ZrHfO₄ [No. 2], Coᵢ, ordered phase of the alloy | r2SCAN with HSE06 band edges (remark: a lower state may be missing; less sure for a partly filled d or f shell; the host's gap may be too narrow) | ε(0/−) − Ev 4.43 eV | Ec − ε(0/−) 0.94 eV
aluminum atom replacing tin in a free-standing SnO monolayer | rev-vdW-DF2 (remark: such values missed their lab check) | ε(+/0) − Ev 1.98 eV | Ec − ε(+/0) 1.06 eV | ε(+1/0) − E_vac -3.60 eV
amorphous ZrSiO₄ with one added La atom, most stable site in each amorphous cell, cell-averaged | HSE06 on r2SCAN geometries (remark: not checked against measurements; a learned potential made the glass; charge or spin leaves the guest in some cells) | ε(3+/2+) − Ev 4.06 eV
cubic Al₃GaP₄ [No. 215], Cl_P, ordered phase of the alloy | DFT-HSE06 (remark: a less sure level; may be too deep; a charge may not be stable) | ε(2+/+) − Ev 1.73 eV | Ec − ε(2+/+) 0.58 eV | ε(+/0) − Ev 1.93 eV | Ec − ε(+/0) 0.37 eV